clean (001) face of HfO2 in the monoclinic phase, surface O atom (bonded to 2 Hf, and to Si of the adsorbate; 0.5 Å below the adsorbate-free surface's top heavy atom) beside intact adsorbed Si(OEt)4, coverage 0.95 per nm² by PBEsol ΔSCF on r²SCAN+rVV10 geometries (remark: its lab check passed, but had no case like this; the surface is metastable, as it has a lower form; partly dissociated, with a bond stretched by over 18%; at best metastable, as a reacted form is lower) => binding energy E_b of the oxygen 1s level with respect to the vacuum level of the surface without adsorbates (calibrated to one measured line) 536.47 eV, O 1s BE shift from the substrate signal 0.28 eV
OH-terminated α-cristobalite SiO2(101) bearing 4.9 single Si–OH groups per square nanometer, surface O atom (bonded to H and Si, and to In of the adsorbate; donating an H bond to O; 0.1 Å below the adsorbate-free surface's top heavy atom) beside intact adsorbed InBr3, coverage 0.61 per nm² by PBEsol ΔSCF on r²SCAN+rVV10 geometries (remark: its lab check passed, but had no case like this) => binding energy E_b of the oxygen 1s level with respect to the vacuum level of the surface without adsorbates (calibrated to one measured line) 539.16 eV, O 1s BE shift from the substrate signal 1.22 eV